DFT results

r2SCAN+rVV10 gives the band of the Si-Cl stretch of Cl bonded to Si (mixed with the motion of the slab's own bonds; one mode per cell) at the reacting site before the step Cl* + H* → HCl(g) (with both atoms from the first of two neighbouring top atoms that aren't dimerised (SiH-Cl and SiH-H); each site atom also has an outer H) on otherwise H-covered Si(001)-2×1 (2.4 nm² cell) (remark: not checked against measurements; this method's intensities are noisy on Si and Ge, and weak ones by twofold or more) an out-of-plane IR intensity per cell of 24 km/mol.